First-principles data

formula  system  functional  remark  result
a shorted capacitor of polar (Pca21) ZrO2 (001) between Ti-ended TiN(111) electrodes  8 cation planes thick, rock-salt TiN strained to fit the film, abrupt single-domain model, polarization counted from cubic fluorite, with 1/2 O added for each outermost cation at its top interface  LDA on r²SCAN+rVV10 geometries  not checked against measurements; a band edge is near the Fermi level in r2SCAN+rVV10, so carriers may spill into the film; electrons in the film probably pin an interface's barrier  difference in average electron barrier height of the two interfaces (polarization up minus down) 0.17 eV
wurtzite Al0.67Sc0.33N(0001) film sandwiched between two Mo(110) electrodes under short-circuit boundary conditions  8 cation planes thick, ordered alloy with zigzag chains of the rarer cation, bcc Mo strained to fit the film, abrupt single-domain model, with Al in place of the metal of the electrode's first plane at its top interface  RPBE on r²SCAN+rVV10 geometries  not checked against measurements; an electrode reconstructed  difference in average electron barrier height of the two interfaces (polarization up minus down) 0.09 eV; energy per unit area for upward polarization relative to downward 0.07 J m⁻²
ferroelectric Pca2_1 Hf0.5Zr0.5O2(001) film sandwiched between Ti-terminated TiN(111) electrodes under short-circuit conditions  8 cation planes thick, ordered alloy, rock-salt TiN strained to fit the film, abrupt single-domain model, polarization counted from cubic fluorite, with 1/6 O removed for each outermost cation at its top interface  r²SCAN+rVV10  not checked against measurements; a band edge is near the Fermi level in r2SCAN+rVV10, so carriers may spill into the film; electrons in the film probably pin an interface's barrier  difference in average electron barrier height of the two interfaces (polarization up minus down) -0.07 eV
polar tetragonal (P4mm) PbTiO3(001) slab between the (001) faces of two short-circuited platinum electrodes  17 cation planes, PbO-terminated, fcc Pt strained to the film, abrupt single-domain model, with Ba in place of all the outermost cations at the top interface  r²SCAN+rVV10  not checked against measurements; carriers spilled into the film in r2SCAN+rVV10, so barriers and fields reflect a pinned band edge, not the interface  difference in average electron barrier height of the two interfaces (polarization up minus down) -0.70 eV; top electrode (TE) bias at which neither polarisation direction is energetically favoured (first-order approximation) -0.03 V
wurtzite Al0.67Sc0.33N(0001) film sandwiched between two Pt(111) electrodes under short-circuit boundary conditions  8 cation planes thick, ordered alloy with zigzag chains of the rarer cation, fcc Pt strained to fit the film, abrupt single-domain model, with Hf in place of all the outermost cations at its top interface  r²SCAN+rVV10  not checked against measurements  difference in average electron barrier height of the two interfaces (polarization up minus down) -0.94 eV; energy per unit area for upward polarization relative to downward -0.83 J m⁻²; top electrode (TE) bias at which neither polarisation direction is energetically favoured (first-order approximation) 0.42 V
a shorted capacitor of polar (Pca21) HfO2 (001) between W(110) electrodes  8 cation planes thick, bcc W strained to fit the film, abrupt single-domain model, polarization counted from cubic fluorite, with 1/2 N added for each outermost cation at its top interface  TASK on r²SCAN+rVV10 geometries  not checked against measurements  difference in average electron barrier height of the two interfaces (polarization up minus down) -0.32 eV
short-circuited Mo(110)/Pca2_1-Hf0.5Zr0.5O2(001)/Mo(110) heterostructure  8 cation planes thick, ordered alloy, bcc Mo strained to fit the film, abrupt single-domain model, polarization counted from cubic fluorite, with Mo in place of all the outermost cations and 1 O added for each outermost cation at its top interface  PBEsol on r²SCAN+rVV10 geometries  not checked against measurements; sensitive to spin  difference in average electron barrier height of the two interfaces (polarization up minus down) -0.06 eV
short-circuited Ru(0001)/Pca2_1-Hf0.5Zr0.5O2(111)/Ru(0001) heterostructure  6 cation planes thick, ordered alloy, hcp Ru strained to fit the film, abrupt single-domain model, polarization counted from cubic fluorite, with In in place of all the outermost cations and 1/2 O removed for each outermost cation at its top interface  LDA on r²SCAN+rVV10 geometries  not checked against measurements  difference in average electron barrier height of the two interfaces (polarization up minus down) 0.04 eV; energy per unit area for upward polarization relative to downward -0.64 J m⁻²
shorted metal/AlN/metal structure ((0001)-oriented wurtzite film, Ru(0001) electrodes)  8 cation planes thick, hcp Ru strained to fit the film, abrupt single-domain model, with 2/3 N added for each outermost cation at its top interface  r²SCAN+rVV10  not checked against measurements  difference in average electron barrier height of the two interfaces (polarization up minus down) 0.58 eV; energy per unit area for upward polarization relative to downward -1.78 J m⁻²; top electrode (TE) bias at which neither polarisation direction is energetically favoured (first-order approximation) 0.64 V
short-circuited W(110)/Pca2_1-ZrO2(001)/W(110) heterostructure  8 cation planes thick, bcc W strained to fit the film, abrupt single-domain model, polarization counted from cubic fluorite, with 1/2 O added for each outermost cation at its top interface  TASK on r²SCAN+rVV10 geometries  not checked against measurements  difference in average electron barrier height of the two interfaces (polarization up minus down) -0.35 eV
(001)-oriented polar orthorhombic Hf0.5Zr0.5O2 film (space group Pca2_1) between two short-circuited RuAl(110) electrodes  8 cation planes thick, ordered alloy, CsCl-type RuAl strained to fit the film, abrupt single-domain model, polarization counted from cubic fluorite, with 1/2 O removed and 1/2 F added for each outermost cation at its top interface  r²SCAN+rVV10  not checked against measurements  difference in average electron barrier height of the two interfaces (polarization up minus down) 0.37 eV; energy per unit area for upward polarization relative to downward -0.26 J m⁻²; top electrode (TE) bias at which neither polarisation direction is energetically favoured (first-order approximation) 0.22 V
short-circuited Ir(111)/Hf0.5Zr0.5O2(111)/Ir(111) capacitor with the film in the ferroelectric Pca2_1 phase  6 cation planes thick, ordered alloy, fcc Ir strained to fit the film, abrupt single-domain model, polarization counted from cubic fluorite, with 1/2 H added for each outermost cation at its top interface  RPBE on r²SCAN+rVV10 geometries  not checked against measurements  difference in average electron barrier height of the two interfaces (polarization up minus down) -0.17 eV; energy per unit area for upward polarization relative to downward 0.05 J m⁻²
a shorted capacitor of polar (Pca21) Hf0.5Zr0.5O2 (001) between W(110) electrodes  8 cation planes thick, ordered alloy, bcc W strained to fit the film, abrupt single-domain model, polarization counted from cubic fluorite, with Sc in place of all the outermost cations and 1/2 O removed for each outermost cation at its top interface  PBEsol on r²SCAN+rVV10 geometries  not checked against measurements  difference in average electron barrier height of the two interfaces (polarization up minus down) -1.03 eV; energy per unit area for upward polarization relative to downward -0.30 J m⁻²
shorted capacitor of polar (Pca21) Hf0.5Zr0.5O2 (001) on Ti-ended TiN(111) and under Mo(110)  8 cation planes thick, ordered alloy, rock-salt TiN and bcc Mo strained to fit the film, abrupt single-domain model, polarization counted from cubic fluorite  r²SCAN+rVV10  not checked against measurements  difference in average electron barrier height of the two interfaces (polarization up minus down) 0.39 eV; energy per unit area for upward polarization relative to downward -0.62 J m⁻²; top electrode (TE) bias at which neither polarisation direction is energetically favoured (first-order approximation) 0.61 V
shorted capacitor of polar (Pca21) Hf0.5Zr0.5O2 (001) on Ti-ended TiN(111) and under Al(111)  8 cation planes thick, ordered alloy, rock-salt TiN and fcc Al strained to fit the film, abrupt single-domain model, polarization counted from cubic fluorite  PBEsol on r²SCAN+rVV10 geometries  not checked against measurements; the top electrode is strained by up to 6.9%; an electrode reconstructed  difference in average electron barrier height of the two interfaces (polarization up minus down) 0.49 eV; energy per unit area for upward polarization relative to downward -0.36 J m⁻²